Calculated properties

compound; symmetry; system; theory; remark; result
WRhCu₄; F4̄3m; -; GGA-PBEsol; -; "orientationally averaged unscreened plasma frequency 3.698 eV; direction-averaged resistivity scaling figure of merit (ρ0λ) 11.25 10⁻¹⁶ Ω m²; Hill-averaged Poisson ratio 0.315; polycrystalline P-wave velocity 5.457 km/s; shear sound speed (polycrystalline) 2.836 km/s; Debye temperature from elastic constants 411.1 K"
Ti₃Ru; Fm3̄m; -; GGA-PBEsol; -; "orientationally averaged unscreened plasma frequency 5.934 eV; direction-averaged resistivity scaling figure of merit (ρ0λ) 5.215 10⁻¹⁶ Ω m²; relative energy E_rel (reference: Immm structure) 117.0 meV per atom; Hill-averaged Poisson ratio 0.360; polycrystalline P-wave velocity 5.462 km/s; shear sound speed (polycrystalline) 2.555 km/s"
Y₃InN; Pm3̄m; -; GGA-PBEsol; -; "orientationally averaged unscreened plasma frequency 3.145 eV; direction-averaged resistivity scaling figure of merit (ρ0λ) 22.92 10⁻¹⁶ Ω m²; Hill-averaged Poisson ratio 0.202; polycrystalline P-wave velocity 5.554 km/s; shear sound speed (polycrystalline) 3.393 km/s; Debye temperature from elastic constants 400.7 K"
ordered Ba₀.₅Sr₀.₅; Fd3̄m; -; r²SCAN; doubtful; orientationally averaged unscreened plasma frequency 1.578 eV
BaAu₄Sb; F4̄3m; -; GGA-PBEsol; -; "orientationally averaged unscreened plasma frequency 3.385 eV; direction-averaged resistivity scaling figure of merit (ρ0λ) 25.13 10⁻¹⁶ Ω m²; Hill-averaged Poisson ratio 0.409; polycrystalline P-wave velocity 3.055 km/s; shear sound speed (polycrystalline) 1.199 km/s; Debye temperature from elastic constants 144.8 K"
ScCu5; F-43m; -; r²SCAN; doubtful: two programs disagree under PBEsol; orientationally averaged unscreened plasma frequency 4.071 eV
Ge3C; R3m; -0.75% uniaxial strain along [11-20]; r²SCAN; -; "orientationally averaged unscreened plasma frequency 1.954 eV; direction-averaged resistivity scaling figure of merit (ρ0λ) 67.59 10⁻¹⁶ Ω m²; strain energy 0.443 meV per atom; σ_uniaxial (tensile > 0) -1.083 GPa"
MoWB; Cmcm; -; r²SCAN; doubtful; orientationally averaged unscreened plasma frequency 5.571 eV